DFT results

With LDA, we obtain for tetragonal (P42/nmc) Hf0.5Zr0.5O2 with Y on 6.25% of the cation sites and H on 3.12% of the anion sites (stress-free, one quasi-random Hf15Zr15Y2O62H2 cell) (remark: not checked against measurements) a theoretical band gap (counting any defect levels) of 3.89 eV. With GGA-PBEsol, we obtain for t-phase Hf₀.₅Zr₀.₅O₂ (P42/nmc) doped with 6.25% Sc (cation-site basis) and 3.12% Cl (anion-site basis) (fully relaxed, single Hf₁₅Zr₁₅Sc₂O₆₂Cl₂ SQS) (remark: not checked against measurements; the tetragonal cell is distorted, and is tetragonal only on average) a theoretical band gap (counting any defect levels) of 3.68 eV. With HSE06 on r2SCAN+rVV10 geometries, we obtain for a parallel bilayer of CdI2-type ZnBr2 on GaSe in AbbA CaB stacking (sites lettered from the bottom, anions in capitals, strained to a common lattice) (remark: not checked against measurements) a theoretical band gap of 2.92 eV. Calculations on polar orthorhombic (Pca21) HfO2 with Ti on 12.5% of the cation sites ((111) film at -2% biaxial strain, one quasi-random Hf28Ti4O64 cell, lowest unconstrained path found for polarization reversal in 32 formula units) with HSE06 on r2SCAN+rVV10 geometries yield a theoretical band gap (at the transition state) of 4.69 eV. Calculations on polar orthorhombic (Pca21) HfO2 with Y on 9.38% of the cation sites and V on 9.38% of the cation sites (stress-free, one quasi-random Hf26Y3V3O64 cell, lowest unconstrained path found for polarization reversal in 32 formula units) with HSE06 on r2SCAN+rVV10 geometries yield a theoretical band gap (at the transition state) of 3.52 eV. Calculations on Mg-doped polar orthorhombic (Pca2_1) HfO₂ with Mg on 3.12% of cation sites, compensating vacancies on 1.56% and uncompensated vacancies on 3.12% of the O sites (fully relaxed, single Hf₃₁MgO₆₁ SQS) with r²SCAN (remark: not checked against measurements) yield a theoretical band gap (counting any defect levels) of 1.88 eV. With HSE06 on r2SCAN+rVV10 geometries, we obtain for wz-GaN:Be,Ge with 12.5% Be and 12.5% Ge as percentages of all cation sites (fully relaxed, single Ga₃₆Be₆Ge₆N₄₈ SQS) (remark: this method missed its lab check) a theoretical band gap (counting any defect levels) of 2.91 eV. Calculations on antipolar orthorhombic (Pbca) HfO2 with Gd on 6.25% of the cation sites and compensating vacancies on 1.56% of the O sites (clamped to the polar phase's (111) plane at -2% biaxial strain, in its own lowest orientation, one quasi-random Hf30Gd2O63 cell) with r2SCAN+rVV10 (remark: not checked against measurements; 4f levels left out) yield a theoretical band gap (counting any defect levels) of 4.46 eV.